Computed values

crystal; space group; system; theory; remark; result
orthorhombic ordered Ga0.5Al0.5P0.25As0.75; Fmm2; substitutional Si impurity at the As site (site 1 of 2), 1 in every 12 substituted; DFT (LDA); -; "calculated widest gap near the Fermi level 0.840 eV; calculated gap between filled and empty levels 0.000 eV"
CdI2; -; sheet; vdW-DF2; -; ionization energy 6.63 eV
hexagonal Zr3Ti3GeSi2; P-62m; -; DFT-PBEsol; -; "elastic constant C33 201.0 GPa; elastic constant C44 106.7 GPa; Poisson's ratio (Hill average) 0.250; longitudinal speed of sound in a polycrystal 6.707 km/s; transverse speed of sound in a polycrystal 3.874 km/s; elastic Debye temperature 494.8 K"
orthorhombic ordered FeIn0.25Al0.75; Pmmm; -; MS1; doubtful: the cells may be in different spin or electronic states, so their differences needn't come from the stated change; "density of states within about 0.4 eV of the Fermi level 0.399 states/eV per atom; spin polarisation near the Fermi level -48.17 %; largest spin moment on one atom 1.002 μB"
Cd2HgZnTe4; R3m; Bi substituting for Te (next to 1 Cd and 3 Hg), 1 in 16; DFT-r2SCAN; doubtful: the moment doesn't fit the electron count, so bands are partly filled on this k-mesh; "net spin moment of the cell 0.556 μB; largest spin moment on one atom 0.132 μB"
CuPt-ordered In0.5Ga0.5Sb; R3m; (11-20) face, 4.5 Å thin film; DFT (LDA); -; electron affinity 4.01 eV
rhombohedral Cd2AlBiO6; R3; -; DD-r²SCANH; doubtful; calculated widest gap near the Fermi level 2.820 eV
TiSnS4; Imma; -; DFT-PBEsol; -; volume 21.2 Å³ per atom